We ran r2SCAN+rVV10 on Pt3PuRb2S6 in Fmmm and found that its E_hull is 0.0 meV atom⁻¹, its cohesive energy is 4.65 eV atom⁻¹ and its theoretical density is 6.80 g cm⁻³.